Calculated properties

[PBEsol ΔSCF on r2SCAN+rVV10 geometries] InGaZnO₄ (amorphous, bare surface), O atom (bonded to C and Si; O-C 1.41 Å, O-Si 1.69 Å) of intact adsorbed Si(OEt)4, θ = 0.86 nm⁻² (remark: its lab check passed, but had no case like this; one small patch, and a learned potential made the glass; at best metastable, as a reacted form is lower): O 1s BE (vs. E_vac of the adsorbate-free surface, one-point calibration to experiment) = 537.11 eV, XPS chemical shift of O 1s from the substrate component = 1.03 eV
[transition-state theory on HSE06-D3(BJ)//r2SCAN+rVV10] amorphous SiO₂ with 4.1 OH/nm², reaction O-[C2H6ClSi]* + HfCl4 → O-HfCl3* + [C2H6ClSi]Cl at a full inhibitor layer of dichlorodimethylsilane (bound by SiMe2Cl2 + H* → SiC2H6Cl* + HCl; 2.8 per nm²), less one molecule per cell,, supercell area 1.45 nm², p_gas = 10 Pa (remark: not checked against measurements; one patch of a glass that a learned potential made; the slab has a lower form; with estimated vibrations): log10 of net reaction events per site per second at 150 °C, disregarding competing reactions = -15.7, log10 of net reaction events per site per second at 250 °C, disregarding competing reactions = -12.8, log10 of net reaction events per site per second at 350 °C, disregarding competing reactions = -10.9